First-principles data

## YCuS2 (P3m1)
DFT-r2SCAN results
harmonic mean of the directional hole effective masses: 0.550 m_e

## AgCu₇ (Cmmm), neutral Ag-site vacancy, 32-atom supercell, Cu-rich conditions
DFT-PBEsol results
E_f: 1.53 eV

## B2 CoGa, substitutional Si on the Ga site, substitution level 1/16
DFT-PBEsol results
substitutional energy: -0.48 eV

## Ba₂Sr₂SnS₅ (Cm)
DFT (LDA) results
remark: doubtful
harmonic mean of the directional hole effective masses: 0.415 m_e

## Nb2VW (P4/mmm), Zr substituting for V, 1 in 8
DFT-HSE06 results
remark: not the ground state; doubtful
substitutional energy: 0.52 eV

## KSnBr₃ (Cmcm), (100) surface plane, thickness t = 4.3 Å
DFT (LDA) results
ionisation energy: 5.52 eV

## Ti2SiGe3 (C222)
HSE12 results
DOS near EF (about ±0.4 eV): 0.261 states/eV per atom

## In₂Ga₃As₃Sb₂ (Cm)
DFT-r2SCAN results
volume: 27.3 Å³ per atom